DFT results

r2SCAN predicts that Rh9WTa2 in P4/mmm has a mean Bader charge (Ta) of 1.59 e, a mean Bader charge (W) of 1.13 e and a mean Bader charge (Rh) of -0.48 e.

r2SCAN predicts that Cu3Au8Zn2 in Cmmm has a mean Bader charge (Cu) of 0.36 e, a mean Bader charge (Au) of -0.30 e and a mean Bader charge (Zn) of 0.65 e.

r2SCAN predicts that ZrNiAl2 in Cmcm has a mean Bader charge (Zr) of 1.37 e, a mean Bader charge (Ni) of -3.13 e and a mean Bader charge (Al) of 0.88 e.

r2SCAN gives RuMgSi in Fmmm a mean Bader charge (Mg) of 1.54 e, a mean Bader charge (Ru) of -1.62 e and a mean Bader charge (Si) of 0.08 e.

r2SCAN predicts that Al2Pd2Ca in I4/mmm has a mean Bader charge (Ca) of 1.43 e, a mean Bader charge (Pd) of -2.09 e and a mean Bader charge (Al) of 1.37 e.

r2SCAN+rVV10 gives Pb2SrS3 in Immm a mean Bader charge (Sr) of 1.52 e, a mean Bader charge (Pb) of 1.05 e and a mean Bader charge (S) of -1.21 e.

r2SCAN+U predicts that CoP4O12 in P-1 has a mean Bader charge (Co) of 1.93 e, a mean Bader charge (P) of 3.87 e and a mean Bader charge (O) of -1.45 e.

r2SCAN+rVV10 predicts that Cs2AcUS4 in P2/m has a mean Bader charge (Cs) of 0.78 e, a mean Bader charge (Ac) of 2.04 e, a mean Bader charge (U) of 1.95 e and a mean Bader charge (S) of -1.39 e.